Computed values

When ZnIn2SnO6(11-20) [R3, No. 146] (terminated by O over O and O, from the bulk band edges) is calculated with HSE06, the E_vac − E_CBM is 5.2 eV.